Simulation summary

According to DFT (r2SCAN), SrCu2GeSe4 (P3121) has a formation enthalpy of -0.81 eV/atom.

At the DFT (r2SCAN) level, Ba$_2$HfNb$_4$O$_9$ (P4/mmm) shows a formation enthalpy of -2.97 eV/atom.

According to HSEsol, BaRu(SO$_4$)$_2$ (C2/m) has a formation enthalpy of -1.78 eV/atom.

According to HSE06+D3, Ca$_3$Cd$_7$(OH)$_{10}$Cl$_{10}$ (P3m1) has a formation enthalpy of -1.56 eV/atom.

According to DFT (r2SCAN), Ba$_2$WO$_2$N$_2$ (P2$_1$/c) has a formation enthalpy of -2.00 eV/atom.

At the DFT (r2SCAN) level, YZr$_2$O$_5$Cl (P2$_1$/c) shows a formation enthalpy of -3.61 eV/atom.

According to DFT (r2SCAN), Sr12Ga4Al10O32Te (I-4) has a formation enthalpy of -3.03 eV/atom.

According to DFT (r2SCAN), KBaCu$_4$S$_4$ (Cmmm) has a formation enthalpy of -0.92 eV/atom.

According to DFT (r2SCAN), La$_6$RuGa$_2$ (P$\bar{6}$2m) has a formation enthalpy of -0.41 eV/atom.

According to r²SCAN+rVV10, In2VO4(AsO4) (Amm2) has a formation enthalpy of -1.98 eV/atom.

At the DFT (r2SCAN) level, GeSiO4 (I-4) shows a formation enthalpy of -2.37 eV/atom.

According to r²SCAN+rVV10, SrLaCrGeO$_6$ (F$\bar{4}$3m) has a formation enthalpy of -2.90 eV/atom.

According to DFT (r2SCAN), ordered Zr$_{0.25}$Ti$_{0.75}$N (Cmmm) has a formation enthalpy of -1.89 eV/atom.

At the DFT (r2SCAN) level, La2Hf3O9 (C2/c) shows a formation enthalpy of -3.79 eV/atom.

According to vdW-DF3-opt2, RbPb2I4Br (C2/m) has a formation enthalpy of -0.92 eV/atom.

According to r²SCAN+rVV10, LiNi$_6$I$_{12}$Br (R$\bar{3}$) has a formation enthalpy of -0.37 eV/atom.

At the r²SCAN+rVV10 level, Hg$_5$In$_2$S$_8$ (I$\bar{4}$m2) shows a formation enthalpy of -0.38 eV/atom.

According to r²SCAN+U, MnGa(PO$_4$)$_2$ (P$\bar{1}$) has a formation enthalpy of -2.36 eV/atom.

At the DFT (r2SCAN) level, Mg2TlIn5Si2As2P8 (P-421m) shows a formation enthalpy of -0.38 eV/atom.

According to DFT (r2SCAN), SrAl$_2$ThO$_6$ (P4/nbm) has a formation enthalpy of -3.56 eV/atom.

At the DFT (r2SCAN) level, Lu3Au3Sb4 (R3m) shows a formation enthalpy of -0.76 eV/atom.

At the r²SCAN+rVV10 level, In$_2$Ga$_3$AlAs$_6$ (Pmn2$_1$) shows a formation enthalpy of -0.42 eV/atom.

According to DFT (PBEsol), Nb$_{16}$N$_{17}$ (I$\bar{4}$m2) has a formation enthalpy of -1.29 eV/atom.

According to BEEF-vdW, LiTiPd (P4/nmm) has a formation enthalpy of -0.44 eV/atom.